vacancy-compensated Gd-doped Pca2₁ HfO2, Gd on 6.25% of cation sites and vacancies on 1.56% of O sites (stress-free, one quasi-random Hf30Gd2O63 cell, uniform polarization reversal with the polar and spacer layers swapping roles) was studied in r2SCAN+rVV10 (remark: this method missed its lab check; another path to the same state is lower; real films switch at far lower fields), where its intrinsic coercive field from the path's steepest slope (forward) equals 16.7 MV/cm and its intrinsic coercive field from the path's steepest slope (backward) equals 13.8 MV/cm.
polar orthorhombic HfO2 (space group Pca2_1) with 12.5% of the cations replaced by In and 12.5% by Ta (stress-free, one quasi-random Hf24In4Ta4O64 cell, uniform polarization reversal through the tetragonal structure) was studied in r²SCAN (remark: the same calculation in r2SCAN+rVV10 missed its lab check; the tetragonal structure is no minimum here, so the path may pass by others; real films switch at far lower fields), where its intrinsic coercive field from the path's steepest slope (forward) equals 14.0 MV/cm and its intrinsic coercive field from the path's steepest slope (backward) equals 14.5 MV/cm.
orthorhombic Pca2_1 Hf0.5Zr0.5O2 with Al and Ge on 6.25% and 3.12% of the cation sites and compensating V_O on 1.56% of the O sites (stress-free, one quasi-random Zr15Hf14Al2GeO63 cell, uniform polarization reversal with the polar and spacer layers swapping roles) was studied in r²SCAN (remark: the same calculation in r2SCAN+rVV10 missed its lab check; real films switch at far lower fields), where its intrinsic coercive field from the path's steepest slope (forward) equals 6.8 MV/cm and its intrinsic coercive field from the path's steepest slope (backward) equals 4.9 MV/cm.
polar orthorhombic (Pca21) HfO2 with Y on 3.12% of the cation sites and Nb on 3.12% of the cation sites (stress-free, one quasi-random Hf30YNbO64 cell, uniform polarization reversal with oxygen crossing the cation planes, through Pbcm) was studied in LDA (remark: the same calculation in r2SCAN+rVV10 missed its lab check; real films switch at far lower fields), where its intrinsic coercive field from the path's steepest slope (forward) equals 19.5 MV/cm and its intrinsic coercive field from the path's steepest slope (backward) equals 21.3 MV/cm.
Within GGA-PBEsol, orthorhombic (oIII, Pca2_1) HfO2 with 3.12% of its oxygen sites left vacant without charge compensation ((111) film at -2% biaxial strain, Hf32O62 cell, uniform polarization reversal with oxygen crossing the cation planes, through Pbcm) (remark: the same calculation in r2SCAN+rVV10 missed its lab check; real films switch at far lower fields) is found to have an intrinsic coercive field from the path's steepest slope (forward) of 15.4 MV/cm and an intrinsic coercive field from the path's steepest slope (backward) of 15.4 MV/cm.
Within r²SCAN, Pca2₁ ZrO2 with 3.12% Sc on cation sites and 1.56% F on anion sites (stress-free, one quasi-random Zr31ScO63F cell, uniform polarization reversal with the polar and spacer layers swapping roles) (remark: the same calculation in r2SCAN+rVV10 missed its lab check; another path to the same state is lower; real films switch at far lower fields) is found to have an intrinsic coercive field from the path's steepest slope (forward) of 14.4 MV/cm and an intrinsic coercive field from the path's steepest slope (backward) of 11.8 MV/cm.
wurtzite-structure GaN with 8.33% of its cation sites occupied by La ((0001) film at +1% biaxial strain, one quasi-random Ga44La4N48 cell, uniform polarization reversal through the layered hexagonal structure) was studied in r²SCAN (remark: the same calculation in r2SCAN+rVV10 missed its lab check; real films switch at far lower fields), where its intrinsic coercive field from the path's steepest slope (forward) equals 38.2 MV/cm and its intrinsic coercive field from the path's steepest slope (backward) equals 37.8 MV/cm.
wurtzite-structure AlN with 8.33% of its cation sites occupied by Sc ((0001) film at -2% biaxial strain, one quasi-random Al44Sc4N48 cell, uniform polarization reversal through the layered hexagonal structure) was studied in r2SCAN+rVV10 (remark: this method missed its lab check; real films switch at far lower fields), where its intrinsic coercive field from the path's steepest slope (forward) equals 43.4 MV/cm and its intrinsic coercive field from the path's steepest slope (backward) equals 43.4 MV/cm.
Within r²SCAN, Ge-doped polar orthorhombic ZrO2 (Pca2₁) with Ge on 6.25% of cation sites ((001) film at -1% biaxial strain, one quasi-random Zr30Ge2O64 cell, uniform polarization reversal through the tetragonal structure) (remark: the same calculation in r2SCAN+rVV10 missed its lab check; real films switch at far lower fields) is found to have an intrinsic coercive field from the path's steepest slope (forward) of 9.2 MV/cm and an intrinsic coercive field from the path's steepest slope (backward) of 7.0 MV/cm.
Within r²SCAN, wurtzite-structure GaN with 8.33% of its cation sites occupied by Sc ((0001) film at +2% biaxial strain, one quasi-random Ga44Sc4N48 cell, uniform polarization reversal through the layered hexagonal structure) (remark: the same calculation in r2SCAN+rVV10 missed its lab check; real films switch at far lower fields) is found to have an intrinsic coercive field from the path's steepest slope (forward) of 33.5 MV/cm and an intrinsic coercive field from the path's steepest slope (backward) of 33.6 MV/cm.
wurtzite AlN with 8.33% La on the cation sublattice, the La atoms filling neighboring basal planes in turn (stress-free, Al44La4N48 cell, uniform polarization reversal through the layered hexagonal structure) was studied in LDA (remark: the same calculation in r2SCAN+rVV10 missed its lab check; real films switch at far lower fields), where its intrinsic coercive field from the path's steepest slope (forward) equals 30.1 MV/cm and its intrinsic coercive field from the path's steepest slope (backward) equals 30.0 MV/cm.
Within r²SCAN, wurtzite-structure Ga0.75Sc0.25N with 2.08% of its cation sites occupied by In (stress-free, one quasi-random Ga35Sc12InN48 cell, uniform polarization reversal through the layered hexagonal structure) (remark: the same calculation in r2SCAN+rVV10 missed its lab check; real films switch at far lower fields) is found to have an intrinsic coercive field from the path's steepest slope (forward) of 26.7 MV/cm and an intrinsic coercive field from the path's steepest slope (backward) of 26.3 MV/cm.